DFT results

We ran r2SCAN+rVV10 on an N atom (bonded to 2 C and Zr; N-C 1.44 to 1.45 Å, N-Zr 2.05 Å) of intact adsorbed Zr(NMe2)4 on adsorbate-free Cu(111) (coverage 0.67 per nm²) and found that its height relative to the topmost heavy atom of the surface before adsorption is 3.0 Å. When an F atom (in C4F3; bonded to C; F-C 1.36 Å; one of 2 alike) of reacted hexafluorobutadiene (split into 3 × F (on La) and C4F3 (on La and O)) on bare hexagonal La2O3(0001) (coverage 0.83 per nm²) is calculated with r2SCAN+rVV10 (remark: other products may be lower), the height relative to the topmost heavy atom of the surface before adsorption is 4.0 Å. We ran r2SCAN+rVV10 on an F atom (bonded to Mo; F-Mo 1.85 Å; one of 3 alike) of intact adsorbed MoF6 on hydroxylated (001) face of monoclinic-phase HfO₂ bearing 7.6 bridging OH groups per square nanometer (coverage 0.95 per nm²) (remark: at best metastable, as a reacted form is lower) and found that its height relative to the topmost heavy atom of the surface before adsorption is 3.4 Å. We ran r2SCAN+rVV10 on an F atom (in F3S; bonded to S; F-S 1.56 Å; one of 2 alike) of reacted SF6 (split into F3S (on N), F (on N) and 2 × F (on Ga)) on clean GaN(101̄0) surface (coverage 1.01 per nm²) (remark: other products may be lower) and found that its height relative to the topmost heavy atom of the surface before adsorption is 2.1 Å.